{"compound": "CoMgO6Sm2", "space_group": "P21/c, No. 14", "method": "r2SCAN+U", "density [g/cm³]": 7.22, "energy above competing phases [meV/atom]": -13}
{"compound": "MgNiO3", "space_group": "R-3, No. 148", "system": "treated as non-magnetic", "method": "r2SCAN meta-GGA", "density [g/cm³]": 4.68, "cohesive energy [eV/atom]": 4.72}